Simulation summary

Compound & Symmetry & Case & Functional & Remark & Result \\
\hline
hydroxylated (1̄11) surface of monoclinic ZrO₂, with 4.5 bridging OH groups per nm² & - & MoO2Cl2 adsorbed on a full inhibitor layer of ethanol (bound by EtOH + OH* → C2H5O* + H2O; 4.5 per nm²), 1.33 nm² periodic slab model & transition-state theory on rev-vdW-DF2//r²SCAN+rVV10 & not checked against measurements; with estimated vibrations & activation energy of non-dissociative desorption at 400 °C (Arrhenius) 1.38 eV; base-10 logarithm of the rate constant for desorption of the intact molecule in s⁻¹ at 250 °C 5.3; base-10 logarithm of the rate constant for desorption of the intact molecule in s⁻¹ at 400 °C 8.3; base-10 logarithm of the rate constant for desorption of the intact molecule in s⁻¹ at 550 °C 10.2 \\
Sc-doped, O-deficient tetragonal ZrO₂ (P42/nmc) with Sc on 18.8% of cation sites and compensating vacancies on 4.69% of O sites & - & relaxed lattice parameters and positions (zero stress), one Zr₂₆Sc₆O₆₁ SQS, no configurational averaging & r²SCAN+rVV10 & - & ρ 5.712 g cm⁻³; effective phonon frequency of the polar modes 271 cm-1 \\
gaseous Mo(MeCp) & - & name: (methylcyclopentadienyl)molybdenum & B2GP-PLYP-D3(BJ)//ωB97X-D3(BJ) & this method's mean absolute error is over its lab check's limit & adiabatic IE 5.42 eV \\
CO on the (101) face of low-cristobalite SiO₂ bearing 4.9 single silanol groups per nm² & - & non-dissociative adsorption, θ = 0.61 nm⁻² & r²SCAN+rVV10 & this method missed its lab check & E_slab+ads − E_slab − E_ads,free -0.22 eV \\
wurtzite AlN co-doped with 12.5% Mg and 12.5% Zr on the cation sublattice, with the dopants forming complete columns along the c axis & - & fully relaxed Al₃₆Mg₆Zr₆N₄₈ supercell, single-domain & r²SCAN+rVV10 & - & clamped-ion piezoelectric coefficient e33 -0.44 C m⁻²; ionic contribution to the piezoelectric coefficient e33 2.42 C m⁻²; frozen-ion elastic constant C33 412 GPa \\
MoOI₄ on Si-terminated Mo₃Si(110) & - & - & detailed balance with unit sticking on RPBE//rev-vdW-DF2 & the same calculation in rev-vdW-DF2 missed its lab check on binding energies & log10 of the desorption rate constant in s⁻¹ at 200 °C -3.9; log10 of the desorption rate constant in s⁻¹ at 300 °C 0.0; log10 of the desorption rate constant in s⁻¹ at 400 °C 2.7 \\
gas-phase reaction WOBr3 → WOBr2 + Br & - & - & r²SCAN+rVV10//PBE0-D3(BJ) & not checked against measurements; a ground state's spin is unsure & molar reaction enthalpy at 298 K 321.5 kJ/mol \\
gaseous Pt(CO)2(CNMe) & - & name: dicarbonyl(methyl isocyanide)platinum & ωB97X-D3(BJ) & - & zero-point vibrational energy 1.718 eV \\
defect complex V_O + 2 H near the heterointerface of an amorphous HfO₂ film on amorphous In₃GaZn₂O₈ & - & in the amorphous In₃GaZn₂O₈, 2.9 Å away from interface 1 & HSE06 hybrid DFT & one site in one model; the glass itself may hold the carrier; the passivant doesn't stay bonded at the defect; includes a wider rearrangement of the stack; this method missed its lab check & Fermi level above the amorphous In₃GaZn₂O₈ VBM at which charge states +4 and +2 have equal formation energy 2.04 eV \\
asymmetric Σ17 GB (1 5̄ 5)∥(7̄ 1̄ 1) in bcc Mo, θ = 61.9°, with C on an interstitial site & - & site no. 3 of 64 in order of increasing energy from a machine-learning potential, 0.71 solutes per nm² & DFT (PBEsol) & not checked against measurements & segregation energy relative to the most stable bulk Mo site (negative = bound) -1.82 eV \\
gas-phase reaction Fe(C6H6)(chd) → Fe(chd) + C6H6 & - & chd: 1,3-cyclohexadiene & a collision-limit estimate on CCSD(T)//PBE0-D3(BJ) & not checked against measurements; a large T1 diagnostic; the program warned about an electronic state & log10 of the upper limit to the high-pressure-limit rate constant (s⁻¹) at 200 °C -15.3; log10 of the upper limit to the high-pressure-limit rate constant (s⁻¹) at 300 °C -9.0; log10 of the upper limit to the high-pressure-limit rate constant (s⁻¹) at 400 °C -4.7 \\
gaseous SiH3(NHMe) & - & name: (methylamino)silane & binary-encounter-Bethe (BEB) theory on Hartree-Fock orbitals with an ωB97M-V threshold & not checked against measurements & total cross section for ionization by electron impact at 10 eV 0.126 Å²; total cross section for ionization by electron impact at 12 eV 0.426 Å²; total cross section for ionization by electron impact at 15 eV 1.28 Å²; total cross section for ionization by electron impact at 20 eV 3.38 Å²; total cross section for ionization by electron impact at 30 eV 6.54 Å²; total cross section for ionization by electron impact at 50 eV 8.97 Å² \\
IGZO & P2/m & complex of a Ga-on-Zn antisite defect and a Zn-on-Ga antisite defect, Ga and Zn ordered in rows, charge +1, spin 1/2, about C1 symmetry, nucleus: Ga with 5 O at 1.88 to 2.01 Å, 1.95 Å from the atom with the most spin & r²SCAN on HSE06 geometries & - & nuclear quadrupole coupling constant (NQCC) of gallium-69 18.1 MHz; Voronoi spin population of the atom -0.009 electrons \\
fluorite CoSi2(110) with 8.3 O atoms per nm², deposited at random and annealed & - & mean of 2 samples, 120 Å² surface cell & PBEsol + Boltzmann transport & the same calculation in r2SCAN missed its lab check on pure metals; the bare face reconstructs in this cell & non-specularity 1 − p of electron scattering (0 if specular) 0.829; surface-scattering contribution to the resistivity–thickness product per surface, thick-film limit, averaged over current directions 14.07 μΩ cm nm; (ρ_film − ρ0)·t/2 for a thick film with two identical surfaces, j ∥ [11̄0] 15.09 μΩ cm nm; (ρ_film − ρ0)·t/2 for a thick film with two identical surfaces, j ∥ [001] 13.05 μΩ cm nm \\
H2S adsorbed on amorphous Si2N2O with 1.7 NH2, 3.4 OH and 3.4 NH per nm² & - & coverage 0.85 per nm², intact & rev-vdW-DF2//r²SCAN+rVV10 & not checked against measurements; one small patch, and a learned potential made the glass; the surface is metastable, as it has a lower form & E_slab+ads − E_slab − E_ads,free -0.38 eV \\
In-substituted wurtzite AlN (25% of all cation sites) with substitution limited to every second c-plane cation layer & - & Al₃₆In₁₂N₄₈ cell at zero stress, most favorable ferroelectric switching path found without constraints in 48 formula units & DFT-LDA & not checked against measurements & activation barrier for ferroelectric switching 104.7 meV per formula unit \\